DFT results

Compound	System	Theory	Remark	Bader charge of the Al atom [e]
substitutional Al_N defect in an o-Hf0.5Zr0.5O2 stack with TiN(111) contacts on both sides and 5.6×10¹⁴ cm⁻² of additional O	in the interfacial atomic layer of the electrode at interface 1, 6 Ti nearest neighbours, areal density 6.3×10¹³ cm⁻²	DFT-PBEsol	one site in one model; the defect moves or rebonds away from this site	1.62